ωB97M-V//PBE0-D3(BJ) run on the gas-phase reaction Ru(C6H6)(chd) → Ru(chd) + C6H6, chd: 1,3-cyclohexadiene (remark: not checked against measurements; unsure, as CCSD(T) disagrees) finished: bond dissociation enthalpy, ΔH_298 = 298.6 kJ/mol, ΔG_r at 298 K and 1 bar = 246 kJ/mol, ΔG_r at 500 K and 1 bar = 210 kJ/mol, ΔG_r at 700 K and 1 bar = 175 kJ/mol
r2SCAN-D4//PBE0-D3(BJ) run on gas-phase reaction Cr(CO)5(PMe3) → Cr(CO)5 + PMe3 (remark: this method missed its lab check) finished: bond dissociation enthalpy, ΔH_298 = 210.1 kJ/mol
PBE0-D3(BJ) run on gas-phase reaction GeMe2Cl2 → GeMe2Cl + Cl finished: bond dissociation enthalpy, ΔH_298 = 412.3 kJ/mol, ΔS_rxn at 298 K and 1 bar = 144 J/(mol K)
r2SCAN-D4//PBE0-D3(BJ) run on the gas-phase reaction MoO2(tBu-amd)2 → MoO(tBu-amd)2 + O, tBu-amd: N,N'-di-tert-butylacetamidinato (remark: not checked against measurements; the functionals disagree widely) finished: bond dissociation enthalpy, ΔH_298 = 555.0 kJ/mol
r2SCAN-D4//PBE0-D3(BJ) run on the gas-phase reaction Si(nBu)Cl3 → SiCl3 + nBu finished: bond dissociation enthalpy, ΔH_298 = 346.2 kJ/mol
CCSD(T)//PBE0-D3(BJ) run on gas-phase reaction GaBr3(thf) → GaBr3 + THF, thf: tetrahydrofuran finished: bond dissociation enthalpy, ΔH_298 = 114.7 kJ/mol
r2SCAN-D4//PBE0-D3(BJ) run on gas-phase reaction GaMe2Et → GaMe2 + Et (remark: not checked against measurements) finished: bond dissociation enthalpy, ΔH_298 = 268.6 kJ/mol
CCSD(T)//PBE0-D3(BJ) run on gas-phase reaction LaI2 → LaI + I (remark: not checked against measurements; a ground state's spin is unsure) finished: bond dissociation enthalpy, ΔH_298 = 355.1 kJ/mol
PBE0-D3(BJ) run on gas-phase reaction GeCl4(OH2) → GeCl4 + H2O (remark: not checked against measurements; a ligand is only loosely held) finished: bond dissociation enthalpy, ΔH_298 = 5.5 kJ/mol, ΔS_rxn at 298 K and 1 bar = 84 J/(mol K)
ωB97M(2)//PBE0-D3(BJ) run on the gas-phase reaction Ni(dmae)2 → Ni(dmae) + dmae, dmae: 2-dimethylaminoethoxo (remark: not checked against measurements; a ground state's spin is unsure) finished: bond dissociation enthalpy, ΔH_298 = 469.2 kJ/mol
r2SCAN-D4//PBE0-D3(BJ) run on gas-phase reaction HfCl3(OSiH3) → HfCl3 + OSiH3 (remark: not checked against measurements) finished: bond dissociation enthalpy, ΔH_298 = 562.0 kJ/mol
CCSD(T)//PBE0-D3(BJ) run on gas-phase reaction BiMe2(iPr) → BiMe2 + iPr (remark: not checked against measurements) finished: bond dissociation enthalpy, ΔH_298 = 197.2 kJ/mol
r2SCAN-D4//PBE0-D3(BJ) run on gas-phase reaction SeMeCl → SeMe + Cl finished: bond dissociation enthalpy, ΔH_298 = 259.6 kJ/mol
CCSD(T)//PBE0-D3(BJ) run on the gas-phase reaction FeCl3 → FeCl2 + Cl (remark: a large T1 diagnostic) finished: bond dissociation enthalpy, ΔH_298 = 239.4 kJ/mol
r2SCAN-D4//PBE0-D3(BJ) run on gas-phase reaction CrO2(OEt)2 → CrO2(OEt) + OEt (remark: not checked against measurements) finished: bond dissociation enthalpy, ΔH_298 = 324.6 kJ/mol
r2SCAN-D4//PBE0-D3(BJ) run on gas-phase reaction Ga(dmap) → Ga + dmap, dmap: 1-dimethylamino-2-propoxo (remark: not checked against measurements) finished: bond dissociation enthalpy, ΔH_298 = 401.4 kJ/mol
PBE0-D3(BJ) run on gas-phase reaction TaCl → Ta + Cl (remark: spin-orbit coupling is treated only roughly; a ground state's spin is unsure) finished: bond dissociation enthalpy, ΔH_298 = 412.9 kJ/mol, ΔS_rxn at 298 K and 1 bar = 94 J/(mol K)
ωB97M-V//PBE0-D3(BJ) run on gas-phase reaction MoCl(NMe2)4 → Mo(NMe2)4 + Cl (remark: the functionals disagree widely) finished: bond dissociation enthalpy, ΔH_298 = 278.8 kJ/mol, ΔG_r at 298 K and 1 bar = 244 kJ/mol, ΔG_r at 500 K and 1 bar = 222 kJ/mol, ΔG_r at 700 K and 1 bar = 199 kJ/mol
PBE0-D3(BJ) run on the gas-phase reaction NBr3 → NBr2 + Br (remark: not checked against measurements) finished: bond dissociation enthalpy, ΔH_298 = 105.2 kJ/mol, ΔS_rxn at 298 K and 1 bar = 138 J/(mol K)
CCSD(T)//PBE0-D3(BJ) run on gas-phase reaction SnCl4(PH3) → SnCl4 + PH3 (remark: not checked against measurements) finished: bond dissociation enthalpy, ΔH_298 = 4.2 kJ/mol
PBE0-D3(BJ) run on gas-phase reaction GaMe3(CO) → GaMe3 + CO (remark: this method missed its lab check) finished: bond dissociation enthalpy, ΔH_298 = 18.6 kJ/mol, ΔS_rxn at 298 K and 1 bar = 131 J/(mol K)
CCSD(T)//PBE0-D3(BJ) run on gas-phase reaction BEt3 → BEt2 + Et (remark: not checked against measurements) finished: bond dissociation enthalpy, ΔH_298 = 415.5 kJ/mol
CCSD(T)//PBE0-D3(BJ) run on the gas-phase reaction ZnHMe → ZnH + Me (remark: the same calculation in ωB97M-V missed its lab check) finished: bond dissociation enthalpy, ΔH_298 = 322.1 kJ/mol
ωB97M-V//PBE0-D3(BJ) run on the gas-phase reaction RhCp(C2H4)(CO) → RhCp(CO) + C2H4 (remark: not checked against measurements; a ground state's spin is unsure) finished: bond dissociation enthalpy, ΔH_298 = 188.7 kJ/mol, ΔG_r at 298 K and 1 bar = 138 kJ/mol, ΔG_r at 500 K and 1 bar = 103 kJ/mol, ΔG_r at 700 K and 1 bar = 69 kJ/mol
CCSD(T)//PBE0-D3(BJ) run on gas-phase reaction GeCl2(thf) → GeCl2 + THF, thf: tetrahydrofuran (remark: not checked against measurements) finished: bond dissociation enthalpy, ΔH_298 = 77.0 kJ/mol
PBE0-D3(BJ) run on gas-phase reaction Zr(OMe)4(OH2) → Zr(OMe)4 + H2O (remark: not checked against measurements) finished: bond dissociation enthalpy, ΔH_298 = 36.3 kJ/mol, ΔS_rxn at 298 K and 1 bar = 130 J/(mol K)
ωB97M(2)//PBE0-D3(BJ) run on gas-phase reaction SnCl → Sn + Cl (remark: spin-orbit coupling is treated only roughly) finished: bond dissociation enthalpy, ΔH_298 = 361.0 kJ/mol
CCSD(T)//PBE0-D3(BJ) run on gas-phase reaction BiCl2(NMe2) → BiCl2 + NMe2 (remark: not checked against measurements) finished: bond dissociation enthalpy, ΔH_298 = 195.4 kJ/mol
CCSD(T)//PBE0-D3(BJ) run on the gas-phase reaction MoOF4 → MoOF3 + F finished: bond dissociation enthalpy, ΔH_298 = 422.2 kJ/mol
ωB97M(2)//PBE0-D3(BJ) run on gas-phase reaction PbF → Pb + F (remark: spin-orbit coupling is treated only roughly) finished: bond dissociation enthalpy, ΔH_298 = 389.5 kJ/mol
ωB97M(2)//PBE0-D3(BJ) run on gas-phase reaction AlH2Ph → AlH2 + Ph (remark: not checked against measurements) finished: bond dissociation enthalpy, ΔH_298 = 398.2 kJ/mol
PBE0-D3(BJ) run on gas-phase reaction MnCp(CO)2(OH2) → MnCp(CO)(OH2) + CO (remark: this method missed its lab check; a ground state's spin is unsure) finished: bond dissociation enthalpy, ΔH_298 = 128.9 kJ/mol, ΔS_rxn at 298 K and 1 bar = 218 J/(mol K)